First-principles data

amorphous gallium-zinc oxide (1:1 Ga:Zn), Ga atom (bonded to 5 O; to 4 O without the defect; 3.37 Å from the defect) at an O vacancy (charge +2; the missing O was bonded to 2 Ga and 1 Zn; nearest metals Zn at 1.5 Å, Ga at 2.1 Å, Ga at 2.9 Å, Zn at 3.1 Å and Ga at 3.3 Å) | HSE06 on r²SCAN geometries (remark: such values missed their lab check; a learned potential made the glass; includes a lasting rearrangement of the glass) | ⁷¹Ga C_Q: 20.0 MHz
amorphous mixed oxide of indium, gallium and zinc in the atomic proportions 1:4:1, Ga atom (bonded to 4 O; 3.20 Å from the defect) at an O vacancy holding one H (charge +1; as H on metal; the missing O was bonded to 1 In and 2 Ga; nearest metals Ga at 1.8 Å, Ga at 1.9 Å, In at 2.4 Å, Ga at 3.2 Å and Ga at 3.5 Å) | HSE06 on r²SCAN geometries (remark: such values missed their lab check; a learned potential made the glass) | ⁷¹Ga C_Q: -14.6 MHz